r2SCAN+rVV10 run on Pb4Bi3 in I-43d, no. 220 finished: net spin moment = 0.00 μB/atom
r2SCAN meta-GGA run on Y2Pt6Ge in C2/m finished: net spin moment = 0.00 μB/atom
r2SCAN meta-GGA run on La2Rh5PdB4 in Pmmm, no. 47 finished: net spin moment = 0.00 μB/atom
r2SCAN+rVV10 run on ScZr5CuTe2 in Amm2 finished: net spin moment = 0.00 μB/atom
r2SCANh run on LaAgTi2O6 in R32, no. 155 finished: net spin moment = 0.00 μB/atom
r2SCAN meta-GGA run on half-Heusler TiNiPb finished: net spin moment = 0.00 μB/atom
r2SCAN meta-GGA run on Hf4Te3Se5 in P3m1 finished: net spin moment = 0.00 μB/atom
r2SCAN meta-GGA run on Ba7Cd2Zn4Hf4O21 in Cmmm finished: net spin moment = 0.00 μB/atom
r2SCAN+rVV10 run on LuBiB15C11N15H26Te3 in P1, no. 1 finished: net spin moment = 0.00 μB/atom
r2SCAN meta-GGA run on RbPt2Cd3 in P6/mmm, no. 191 finished: net spin moment = 0.00 μB/atom
r2SCAN meta-GGA run on KBaBiWO6 in Cm, no. 8 finished: net spin moment = 0.00 μB/atom
HSE06 hybrid DFT run on Ra3Ti2SnO9 in P-3m1, no. 164 finished: net spin moment = 0.00 μB/atom
r2SCAN meta-GGA run on Fe6Ga2B in P-62m, no. 189 finished: net spin moment = 1.67 μB/atom
r2SCAN+U run on Pb2MnTeO6 in R3, no. 146 finished: net spin moment = 0.00 μB/atom
r2SCAN meta-GGA run on HfTi2TaN4 in P-6m2, no. 187 finished: net spin moment = 0.00 μB/atom
r2SCAN+rVV10 run on lithium vanadium disulfide in P63/mmc, no. 194 finished: net spin moment = 0.00 μB/atom